Simulation summary

[HSE06 on r2SCAN geometries] amorphous InGaZnO4 (cooled at 270 K/ps), O atom (bonded to 1 In, 1 Ga and 2 Zn; 3.72 Å from the defect) at interstitial H (charge +1; as a hydroxyl; nearest metals Zn at 2.4 Å, Zn at 2.5 Å, Zn at 2.6 Å, Ga at 2.6 Å and In at 2.6 Å) (remark: such values missed their lab check; a learned potential made the glass): C_Q (e²qQ/h) of ¹⁷O = 2.97 MHz